First-principles data

| formula | symmetry | case | experimental value | method | remark | result |
|---|---|---|---|---|---|---|
| RhFr2F5 | #123 | (001) plane strained biaxially by -1% | - | r2SCAN+D3(BJ) | - | theoretical electronic band gap 0.6 eV |
| PtSe2I6 | #2 | cell parameters taken from PtSe2Br6 | - | r2SCANh | - | theoretical direct band gap 1.317 eV |
| Co3Sc2LuC6 | #5 | - | - | MACE-MPA-0 (machine-learned potential) | - | volume per atom 11 Å^3/atom |
| GeSi2 | #141 | +2.4% biaxial strain in (001), no Poisson relaxation | - | hybrid DFT (HSE06) | - | theoretical direct band gap 0.882 eV |
| Li5GaO4 | P2/m | on the lattice of Li5InO4 | - | DFT (r2SCAN) | - | theoretical electronic band gap 3.8 eV |
| wurtzite beryllium monoxide | #186 | - | band gap 10.5 eV (wurtzite, approximate value) | PBE0-1/3 | - | theoretical direct band gap 11.22 eV |
| InGeTe2 | #166 | (0001) plane strained biaxially by +1.5% | - | BEEF-vdW | without LO-TO splitting | highest Γ-point phonon frequency 122 1/cm |
| TiSiC2 | #186 | - | - | AM05 | - | theoretical direct band gap 0.980 eV |
| Ru2YLaGe2Si4 | #38 | - | - | DFT (r2SCAN) | - | average DOS within approximately ±0.4 eV of the Fermi level 0.351 states/eV per atom; largest normal-mode wavenumber at the simulation cell's Brillouin-zone center 432.1 1/cm; enthalpy of mixing ΔH_mix from the I4mm end members LaRuGeSi2 and YRuGeSi2 3.583 meV/atom |
| platinum | #139 | - | - | DFT (PBEsol) | - | average DOS within approximately ±0.2 eV of the Fermi level 1.097 states/eV per atom; mean Fermi speed 6.698 10⁵ m/s |
| SnCdPb2Se4 | #160 | uniaxial strain ∥ [0001]: +1.6%, transverse dimensions constant | - | SCAN+rVV10 | - | E_strain 0.936 meV/atom; stress along the uniaxial loading direction (positive for tension) 0.685 GPa |
| AgSr2O2I | #166 | cell parameters taken from Sr2AgO2Br | - | DFT (r2SCAN) | - | average nearest-neighbor distance ⟨d_NN⟩ 2.357 Å; average distance from the I site to its 6 nearest neighbors 3.344 Å |